First-principles data

According to r2SCAN+rVV10, monoclinic C6H4CsNO3 (space group P2_1/c, monoclinic) has an electron density of states mass of 5.3 m_e, an effective density of conduction states at 300 K of 3e+20 per cm³, a distance to the next conduction band of 0.00 eV, a hole mass of 15 m_e, a hole density of states mass of 16 m_e and an effective density of valence states at 300 K of 1.6e+21 per cm³.
According to r2SCAN+U, tetragonal MoNbMnO6 (space group P4_2nm, tetragonal) has a nearest neighbours (Mo–O) of 1.90 Å, a nearest neighbours (Nb–O) of 1.95 Å and a nearest neighbours (Mn–O) of 2.06 Å.
At the r2SCAN+rVV10 level, monoclinic BiAcK2S4 (space group P2/m, monoclinic) shows an electron density of states mass of 0.98 m_e, an effective density of conduction states at 300 K of 2.4e+19 per cm³, a distance to the next conduction band of 0.95 eV, a hole mass of 1.5 m_e, a hole density of states mass of 3.7 m_e and an effective density of valence states at 300 K of 1.8e+20 per cm³.
According to DFT (r2SCAN), monoclinic Bi2PdNiSr (space group P2_1/m, monoclinic) has a permittivity at 633 nm (ε1) of -4.4 and a permittivity at 633 nm (ε2) of 7.6.
According to DFT (r2SCAN), tetragonal Au2Sc (space group I4/mmm, tetragonal) has a volume of 18.3 Å³ per atom.
At the r2SCAN+rVV10 level, triclinic Ta2Tl4S11 (space group P-1, triclinic) shows an elastic constant (C11) of 26.9 GPa, an elastic constant (C12) of 18.5 GPa, an elastic constant (C13) of 20.9 GPa, an elastic constant (C22) of 35.5 GPa, an elastic constant (C23) of 17.3 GPa and an elastic constant (C33) of 37.0 GPa.
According to DFT (r2SCAN), trigonal PbLiNaF6 (space group P-31c, trigonal) has a calculated least direct gap of 4.31 eV and a calculated band gap with spin-orbit coupling of 4.25 eV.
At the r2SCAN+rVV10 level, monoclinic Sr2K4SiP4 (space group Cc, monoclinic) shows a field gradient Vzz (Si) of -0.84 ×10²¹ V/m² and a field gradient's asymmetry (Si) of 0.53.